{"compound": "BaGa2Se4", "space_group": "Cccm", "system": "+0.75% biaxial strain in the (010) plane", "method": "PBEsol", "mean atomic volume [Å3/atom]": 28}
{"compound": "C16H2Br2F10N4", "space_group": "P-1", "system": "at 6 GPa", "method": "HSE06+D3", "electron band mass [m0]": 3.03}
{"compound": "ordered RbMg0.5Cd0.5F3", "space_group": "Fm-3m", "method": "WC", "remark": "doubtful: it includes the strain energy of another functional's geometry", "ΔHf [eV per atom]": -2.8}
{"compound": "Ag2ZnGa2S5", "space_group": "Cm", "method": "r2SCAN", "average distance from the Ga site to its 4 nearest neighbors [Å]": 2.298}
{"compound": "MgPbSnS3", "space_group": "P3m1", "method": "r2SCAN", "a-axis length [Å]": 3.991, "lattice parameter c [Å]": 9.992, "calculated density [g/cm3]": 5.377, "average nearest-neighbor distance [Å]": 2.792}
{"compound": "CaMg5AlGa", "space_group": "C2/c", "method": "PBEsol", "calculated band-gap energy [eV]": 0.0}
{"compound": "KZnSbBr2Cl4", "space_group": "C2", "method": "LDA", "calculated direct gap Eg,dir [eV]": 3.141}
{"compound": "VIr4Co3", "space_group": "I4/mmm", "method": "v2-sregTM", "remark": "doubtful", "net spin moment [μB/atom]": 0.4}
{"compound": "ZnN6", "space_group": "C2", "system": "+1.6% biaxial strain in the (010) plane", "method": "HSE06", "calculated direct gap Eg,dir [eV]": 5.131, "hole eff. mass (directional harmonic avg.) [m0]": 1.917, "strain energy per atom [meV per atom]": 0.304, "average of the two in-plane principal stresses (tension taken as positive) [GPa]": 0.459}
{"compound": "Sc3AlIn2F14", "space_group": "Imm2", "method": "r2SCAN", "mean atomic volume [Å3/atom]": 14}
{"compound": "NiSbSe4", "space_group": "C2/m", "system": "at 2 GPa", "method": "HSE06", "electronic DOS in a window of about ±0.2 eV centered on the Fermi energy [states/eV per atom]": 0.484}
{"compound": "BaNiBi2", "space_group": "Cmcm", "method": "HSE06", "remark": "doubtful: it includes the strain energy of another functional's geometry", "ΔHf [eV per atom]": -0.6}
{"compound": "PtCuAl", "space_group": "Imma", "method": "WC", "electronic DOS in a window of about ±0.2 eV centered on the Fermi energy [states/eV per atom]": 0.382}
{"compound": "UIrGe2", "space_group": "Immm", "method": "PBEsol", "net spin moment [μB/atom]": 0.5}
{"compound": "α-quartz SiO2", "system": "+1.5% shear, axes [0001] and [11-20]", "method": "PBEsol", "remark": "doubtful", "hole eff. mass (directional harmonic avg.) [m0]": 3.750}
{"compound": "PtPd2Ga", "space_group": "P4/mmm", "method": "PET-OMat-S (machine-learned potential)", "c44 [GPa]": 70.49, "νH": 0.379, "polycrystalline longitudinal sound velocity [km s⁻¹]": 4.245, "polycrystalline shear wave velocity [km s⁻¹]": 1.875, "ΘD (elastic) [K]": 254.7}